Simulation summary

| Crystal | Symmetry | Case | Method | Remark | Result |
|---|---|---|---|---|---|
| tetragonal Al4Ta2Ti | I4/mmm | - | SevenNet-0 (machine-learned potential) | - | elastic stiffness coefficient c44 6.49 GPa; polycrystalline Poisson's ratio ν (Hill average) 0.428; longitudinal sound speed in the polycrystalline material 4.549 km s⁻¹; transverse sound velocity v_t of the polycrystalline aggregate 1.618 km s⁻¹; θ_D from the mean sound velocity 210.4 K |
| cubic LaNi4Sr | F-43m | - | vdW-DF2 | - | mean atomic volume 18.5 Å³ per atom |
| monoclinic CClO2Pb | C2/m | biaxial ε_∥ = -1%, (010) plane | MACE-MPA-0 (machine-learned potential) | - | elastic strain energy 0.376 meV per atom; average in-plane stress (tensile positive) -0.366 GPa |
| orthorhombic CuRh2Zn3 | Cmmm | - | optB88-vdW | doubtful: it includes the strain energy of another functional's geometry | enthalpy of formation -0.32 eV/atom |
| cubic AuIr4Lu | F-43m | lattice fixed to that of LuNi4Au | HSE06 | without LO-TO splitting | ω_max(Γ) 397 cm^-1 |
| rhombohedral BSe | R-3m | (0001) biaxial strain, ε_∥ = +2%, ε_⊥ = 0 | MACE-MPA-0+D3(BJ) (machine-learned potential) | doubtful: it relaxed to a cell whose proportions differ from the given one's by over 8% | elastic strain energy 9.280 meV per atom; average in-plane stress (tensile positive) 3.793 GPa |
| rhombohedral Be4GeSn | R-3m | - | PET-OMAD-S (machine-learned potential) | - | bulk elastic modulus 86 GPa |
| monoclinic B2F8Ta | C2/m | - | HSE06 | doubtful: a missing or small moment may come from starting with too little spin, or none | DOS near E_F (about ±0.4 eV) 0.254 states/eV per atom |
| tetragonal InKMg2S4 | I-42m | lattice fixed to that of Mg2AgInS4 | PBEsol | - | mean high-frequency relative permittivity 4.400; directionally averaged long-wavelength refractive index 2.098; double refraction (n_e − n_o) 0.095 |
| orthorhombic Au4CaLaPd6 | Immm | - | r2SCAN | - | θ_D from the mean sound velocity 256.1 K |
| rhombohedral CrMo2NbO6 | R3 | - | r2SCAN | doubtful | magnetization M 0.10 μB/atom |
| trigonal Ag2CaGa2Sr | P-3m1 | - | WC | - | mean atomic volume 23.2 Å³ per atom |
| rhombohedral CdHfO3 | R3c | - | PBEsol | - | mean atomic volume 12.7 Å³ per atom |
| rhombohedral CdNi2Sr | R-3m | - | LDA | doubtful | mean carrier speed at the Fermi energy 5.029 10⁵ m/s |
| tetragonal Cs4Li4STe3 | I4mm | - | rMGGAC | - | hole conductivity effective mass (directional harmonic mean) 1.002 m0 |
| RbYIn2I6 | R3 | - | PBEsol | - | mean atomic volume 45.5 Å³ per atom |